Within r2SCAN+rVV10, Cl-substituted rutile GeO2(110) (initially bare, 1.9 O/nm² replaced, 2 Cl per O) (cell area 1.07 nm²) (remark: sensitive to the slab's thickness) is found to have a mean Bader charge (added Cl bonded to 2 Ge) of -0.51 e and a mean Cl-Ge bond length (added Cl bonded to 2 Ge) of 2.334 Å.
Within r2SCAN+rVV10, O/Au(111) with 13.7 O atoms nm⁻² adsorbed on the originally clean surface (cell area 0.87 nm²) (remark: a rebuilt layer, which a real surface needn't reach) is found to have a mean Bader charge (added O bonded to 3 Au) of -0.78 e and a mean O-Au bond length (added O bonded to 3 Au) of 2.075 Å.
Cl/Pd(111) with 7.6 Cl atoms nm⁻² adsorbed on the originally clean surface (cell area 0.79 nm²) was studied in r2SCAN+rVV10 (remark: its electronic state is in doubt; r2SCAN+rVV10's magnetism here may be an artefact), where its mean Bader charge (added Cl bonded to 3 Pd, in an fcc hollow) equals -0.37 e and its mean Cl-Pd bond length (added Cl bonded to 3 Pd, in an fcc hollow) equals 2.510 Å.
the germanium (111) surface, fully hydrogen-terminated with one H per top Ge atom, after adsorbing 2.4 HCl per nm² (cell area 1.25 nm²) was studied in r2SCAN+rVV10 (remark: a rebuilt layer, which a real surface needn't reach), where its mean Bader charge (added H bonded to 1 Ge) equals -0.31 e and its mean H-Ge bond length (added H bonded to 1 Ge) equals 1.529 Å.
Within r2SCAN+rVV10, β-Si3N4(0001) with 6.0 NH2 and 6.0 NH per nm², after adsorbing 0.7 HF per nm² (1.50 nm² cell) is found to have a mean Bader charge (added F bonded to 1 Si) of -0.89 e and a mean F-Si bond length (added F bonded to 1 Si) of 1.612 Å.
Within r2SCAN+rVV10, O/Ta(110) with 13.0 O atoms nm⁻² adsorbed on the originally clean surface (cell area 0.92 nm²) is found to have a mean Bader charge (added O bonded to 3 Ta) of -1.22 e and a mean O-Ta bond length (added O bonded to 3 Ta) of 2.030 Å.
Within r2SCAN+rVV10, initially bare 4H-SiC(11-20) after adsorption of 7.5 HBr per nm² (cell area 1.07 nm²) is found to have a mean Bader charge (added Br bonded to 1 Si) of -0.70 e and a mean Br-Si bond length (added Br bonded to 1 Si) of 2.241 Å.
Within r2SCAN+rVV10, initially bare rutile SnO2(110), after adsorbing 7.0 HF per nm² (1.29 nm² cell) (remark: sensitive to the slab's thickness) is found to have a mean Bader charge (added H bonded to 1 O) of 0.67 e and a mean H-O bond length (added H bonded to 1 O) of 0.991 Å.
Within r2SCAN+rVV10, SrO-terminated tetragonal SrTiO3(001), hydroxylated and reconstructed, with bridging OH (two Sr each) and lattice OH, plus 3.3 adsorbed HCl per nm² (cell area 1.21 nm²) (remark: a rebuilt layer, which a real surface needn't reach) is found to have a mean Bader charge (added H bonded to 1 O) of 0.62 e and a mean H-O bond length (added H bonded to 1 O) of 0.973 Å.
F/Ag(100) with 18.1 F atoms nm⁻² adsorbed on the originally clean surface (cell area 1.33 nm²) was studied in r2SCAN+rVV10 (remark: a rebuilt layer, which a real surface needn't reach), where its mean Bader charge (added F bonded to 6 Ag, with at least one of those over 0.6 Å above it) equals -0.75 e and its mean F-Ag bond length (added F bonded to 6 Ag, with at least one of those over 0.6 Å above it) equals 2.481 Å.
initially bare α-Al2O3(0001), after replacing 2.9 O per nm² by S (1.37 nm² cell) was studied in r2SCAN+rVV10 (remark: a rebuilt layer, which a real surface needn't reach), where its mean Bader charge (added S bonded to 2 Al) equals -1.55 e and its mean S-Al bond length (added S bonded to 2 Al) equals 2.198 Å.
Within r2SCAN+rVV10, bare ZrN(100) following fluorine adsorption, 4.8 × 10¹⁴ cm⁻² F added (cell area 0.84 nm²) is found to have a mean Bader charge (added F bonded to 1 Zr) of -0.71 e and a mean F-Zr bond length (added F bonded to 1 Zr) of 1.921 Å.